Task: estimate the DFT-PBEsol result for PtNiSi2 (100) [No. 31] (film thickness 14.0 Å).
Answer: surface energy γ 1.87 J/m²

Q: What does revTPSS give for c-BN (110) (film thickness 7.7 Å) (remark: doubtful: it includes the strain energy of another functional's geometry)?
A: The surface energy γ is 2.89 J/m².